Crystal & Space group & Functional & Remark & Energy relative to the P21/m order with 0% unlike pairs [meV/atom] \\
\hline
HgCdCl2Br2 & Pm & DFT-LDA & doubtful: it includes the strain energy of another functional's geometry & 0.345 \\